{"formula": "the gas-phase reaction Ru(acac)2(CO)2 → Ru(acac)(CO)2 + acac", "case": "acac: acetylacetonate", "xc": "a collision-limit estimate on r²SCAN-D4//PBE0-D3(BJ) with Lindemann falloff", "remark": "not checked against measurements", "upper bound on the rate constant as log10(k/s⁻¹), 300 °C, 100 Pa N₂": -7.2}
{"formula": "isolated neutral C–Mg atom pair", "case": "lowest state found, E(AB) − E(A) − E(B)", "xc": "scalar-relativistic ωB97M-V", "remark": "not checked against measurements", "interaction energy ΔE_int at 0.3 Å [eV]": 807.8, "interaction energy ΔE_int at 0.35 Å [eV]": 570.5, "interaction energy ΔE_int at 0.4 Å [eV]": 408.9, "interaction energy ΔE_int at 0.45 Å [eV]": 297.6, "interaction energy ΔE_int at 0.5 Å [eV]": 219.8, "interaction energy ΔE_int at 0.6 Å [eV]": 125.9}
{"formula": "clean (0001) surface of ruthenium", "case": "reaction [C4H10O3P]H* + RuCp2 → [C4H10O3P]Ru(C5H5)* + CpH (RuCp2 = bis(cyclopentadienyl)ruthenium) at a full inhibitor layer of butylphosphonic acid (bound by BuPO3H2 → PC4H10O3* + ½ H2; 5.7 per nm²), less one molecule per cell,, 1.57 nm² slab cell, gas phase at 10 Pa", "xc": "transition-state theory on optB88-vdW//r²SCAN+rVV10", "remark": "not checked against measurements; from a constrained structure, not a true saddle; the reference layer relaxed to a lower form; with estimated vibrations", "log10 of the first-order rate constant for reaction of the adsorbed species, in s⁻¹, at 250 °C": -18.8}
{"formula": "gas-phase reaction AlH2(NHtBu) → AlH + tBuNH2", "xc": "r²SCAN-D4//PBE0-D3(BJ)", "remark": "not checked against measurements", "single-step enthalpy barrier at 298 K [kJ/mol]": 263.5}
{"formula": "cubic Al₃Sc (scandium trialuminide)", "sg": "Pm-3m", "case": "N bound to the Al vacancy, N coordinated by 3 Al and 2 Sc, vacancy formation energy included, N from NH₃ releasing H₂, removed Al referenced to elemental Al", "xc": "r2SCAN meta-GGA", "remark": "not checked against measurements", "E_sol (no ZPE) [eV]": 1.18, "ZPE-corrected solution energy [eV]": 0.76}
{"formula": "amorphous Si4O5N2", "case": "one Xe atom, at one cell's bottleneck, in a ring of 9 Si, 2 N and 7 O atoms, centred 1.84 Å from the nearest atom of the undisturbed glass, closest contact Xe to O 2.61 Å", "xc": "r²SCAN+rVV10", "remark": "not checked against measurements; a learned potential made the glass", "E_a for permeation (highest transition state on the easiest route through the glass vs. the free gas) [eV]": 4.99, "activation energy for diffusion, from the most stable site to the top of the easiest path through the glass [eV]": 4.73, "zero-point energy correction to the permeation barrier [eV]": 0.02}
{"formula": "α-quartz silica", "case": "C–N complex (C_O–N_O), charge +1, atom: Si with 3 O at 1.60 to 1.62 Å and 1 N at 1.89 Å, 1.9 Å from the defect", "xc": "r²SCAN ΔSCF", "remark": "such values missed their lab check; the frozen core may make Si's shifts 10 to 20% too large", "Si 2p core-level shift relative to the perfect crystal [eV]": 1.31, "initial-state term of ΔE_B(Si 2p) (defective minus perfect crystal) [eV]": 1.62, "final-state term of the Si 2p CLS (referenced to the defect-free bulk) [eV]": -0.31}
{"formula": "amorphous SiO2 on amorphous InGaZnO4", "case": "Ga atom (bonded to 5 O at 1.91 to 1.97 Å; 0.3 Å into the amorphous InGaZnO4 from the interface) in a stack", "xc": "HSE06 hybrid DFT", "remark": "one small model of the interface", "q_IAO(Ga) in the ground state [e]": 1.12}
{"formula": "gas-phase dissociative ionization e⁻ + TiEtCl2 → TiEtCl⁺ + Cl + 2 e⁻", "xc": "ωB97M-V//ωB97X-D3(BJ)", "remark": "not checked against measurements", "E_th (thermochemical, 0 K) [eV]": 11.58}
{"formula": "bilayer of a-HfO₂ on top of a-SiO₂", "case": "O vacancy (charge +2; 5.5 Å into the amorphous HfO2 from the interface; nearest its centre are O at 2.1 Å, Hf at 2.2 Å and Hf at 2.3 Å) in a stack", "xc": "PBEsol on HSE06 geometries", "remark": "atoms' shifts narrowly missed their lab check; one small model of the interface", "change in initial-state O 1s binding energy caused by the defect at one atom 2.1 Å from its centre [eV]": 0.58, "change in initial-state Hf 4f binding energy caused by the defect at one atom 2.2 Å from its centre [eV]": 0.58, "change in initial-state Hf 4f binding energy caused by the defect at one atom 2.3 Å from its centre [eV]": 0.50, "change in initial-state O 1s binding energy caused by the defect at one atom 2.4 Å from its centre [eV]": 0.51, "change in initial-state Hf 4f binding energy caused by the defect at one atom 2.5 Å from its centre [eV]": 0.18, "change in initial-state O 1s binding energy caused by the defect at one atom 2.5 Å from its centre [eV]": 0.60}
{"formula": "reaction TiI4* + SiH3* → TiI3* + SiH3I* on Si-terminated C49-TiSi2(021) (axes a < c < b)", "xc": "rev-vdW-DF2", "remark": "this method puts whole depositions too far uphill; the surface itself rearranges", "reaction energy E_rxn, non-interacting separate adsorbates [eV]": 0.93}
{"formula": "gas-phase electron-impact dissociative ionization e + NbCl₄ → NbCl₃⁺ + Cl + 2e", "xc": "PBE0-D3(BJ)//ωB97X-D3(BJ)", "remark": "not checked against measurements", "E_th (thermochemical, 0 K) [eV]": 12.13}
{"formula": "*MoO₂Br₂ → *MoOBr₂ + *O on NH*-precovered Mo(110), 10.7 NH* nm⁻²", "case": "1.12 nm² surface supercell", "xc": "harmonic transition-state theory on r²SCAN+rVV10//rev-vdW-DF2", "remark": "the same calculation in rev-vdW-DF2 missed its lab check on clean surfaces' barriers; the layer rearranges into a higher form than its reference, and a lower one may exist; no saddle, and the path may rise further; may be too fast, as any rise to the separated fragments isn't counted", "log10 of the forward rate coefficient in s⁻¹ at 200 °C": 8.6, "log10 of the forward rate coefficient in s⁻¹ at 300 °C": 9.3, "log10 of the forward rate coefficient in s⁻¹ at 400 °C": 9.7, "log10 γ (reaction probability per gas-phase collision with the surface, no blocking by the layer, 300 °C)": 0.0}
{"formula": "Ta in place of Hf paired with N in place of O at the 180° domain wall on (010) in polar orthorhombic (Pca21) Hf0.5Zr0.5O2", "case": "tetragonal pattern: kept, polar layers: in register, cation order: alternating planes along c, defect charge: 0, positions in nonpolar parent cell: (0, 0, 0) and (0.25, -0.25, 0.25), O site coordination: 3, wall area per defect: 53 Å²", "xc": "r²SCAN on r²SCAN+rVV10 geometries", "remark": "not checked against measurements; the wall slides freely from some places", "defect binding energy at the domain wall, where positive values favour binding [eV]": 0.130}
{"formula": "O₂* → 2 O* on Si-terminated IrSi(011) (b < a < c setting)", "xc": "harmonic transition-state theory on rev-vdW-DF2", "remark": "this method missed its lab check on barriers; it probably has a faster way to split", "log10 of the forward rate coefficient in s⁻¹ at 200 °C": 13.0, "log10 of the forward rate coefficient in s⁻¹ at 300 °C": 13.0, "log10 of the forward rate coefficient in s⁻¹ at 400 °C": 13.1, "log10 k_b (s⁻¹ per site, unit coverages) at 300 °C": -6.7, "common logarithm of the reaction probability per molecule striking the surface from the gas at 300 °C": 0.0}
{"formula": "SiCl₄ on an otherwise clean Cu(100) surface", "case": "coverage 0.99 per nm², reacted: split into SiCl3 (on Cu) and Cl (on Cu), 1 Si-Cl bond opened", "xc": "r²SCAN+rVV10", "remark": "this method missed its lab check; other products may be lower", "energy of reactive adsorption from the gas phase, negative for exothermic adsorption [eV]": -1.98}
{"formula": "Rh at an Ru site in a-Ru₄₆W₂₈N₂₆", "case": "site-averaged", "xc": "RPBE on r²SCAN geometries", "remark": "not checked against measurements; a learned potential made the glass; only 2 sites gave a value", "substitution energy relative to bulk Rh and bulk Ru [eV]": -0.03}
{"formula": "bare monoclinic HfO2(-111)", "case": "O atom (bonded to H and C, and to Hf of the surface; donating an H bond to O) of intact adsorbed EtOH, coverage 0.76 per nm²", "xc": "r²SCAN ΔSCF on r²SCAN+rVV10 geometries", "remark": "not checked against measurements", "core-level O 1s binding-energy shift (relative to O bonded to H and C in gaseous EtOH) [eV]": -1.01, "initial-state part of the O 1s shift (relative to O bonded to H and C in gaseous EtOH) [eV]": 1.23, "final-state (screening) part of the O 1s shift (relative to O bonded to H and C in gaseous EtOH) [eV]": -2.24}
{"formula": "initially bare NiO(100), after replacing 5.8 O per nm² by 2 Cl each", "case": "reaction O(surface) + Cl2(g) → 2 Cl(surface) + 1/2 O2(g), 1.38 nm² cell", "xc": "rev-vdW-DF2//r²SCAN+rVV10", "remark": "not checked against measurements; a rebuilt layer, which a real surface needn't reach", "mean energy of reaction for building up this coverage from zero [eV]": -0.91}
{"formula": "amorphous In-Ga-Zn oxide (In:Ga:Zn = 3:1:1)", "case": "In atom (bonded to 5 O; to 6 O without the defect; 2.01 Å from the defect) at an O vacancy (charge 0; the missing O was bonded to 3 In; nearest metals In at 1.9 Å, In at 1.9 Å, In at 2.0 Å, Ga at 3.5 Å and In at 3.8 Å)", "xc": "r2SCAN meta-GGA", "remark": "such values missed their lab check, which had only other elements; a learned potential made the glass; the sign means little, as η is near 1", "¹¹⁵In NQCC (C_Q) [MHz]": -134, "η (EFG)": 0.95}
{"formula": "amorphous InGaZnO4", "case": "O atom (bonded to 3 In and 1 Zn; 3.51 Å from the defect) at an O vacancy holding two H (charge 0; as two H on metals; the missing O was bonded to 1 In and 2 Ga; nearest metals Ga at 2.0 Å, Ga at 2.0 Å, In at 2.4 Å, Zn at 2.9 Å and Zn at 3.0 Å)", "xc": "LAK on r²SCAN geometries", "remark": "such values missed their lab check; a learned potential made the glass", "oxygen-17 quadrupolar coupling C_Q [MHz]": -2.98}
{"formula": "amorphous In-Ga-Zn-O (In:Ga:Zn = 1:1:2)", "case": "90 O atoms, defect-free quenched configuration #6", "xc": "r2SCAN meta-GGA", "remark": "not checked against measurements; a learned potential made the glass", "initial-state O 1s XPS shift (std. dev. over atoms) [eV]": 0.37, "minimum initial-state O 1s binding energy shift relative to the mean [eV]": -0.72, "highest initial-state O 1s binding energy minus the mean for the same atoms [eV]": 1.36}
{"formula": "gas-phase dissociation Co(OMe) → Co + OCH3", "xc": "ωB97M-V//ωB97X-D3(BJ)", "remark": "not checked against measurements; a ground state's spin is unsure; spin-contaminated", "energy required to break the bond at T = 0 K [eV]": 3.09}
{"formula": "gas-phase dissociation Cu(acac)(CO) → Cu(acac) + CO", "case": "acac: acetylacetonato", "xc": "PBE0-D3(BJ)//ωB97X-D3(BJ)", "remark": "not checked against measurements", "energy required to break the bond at T = 0 K [eV]": 1.64}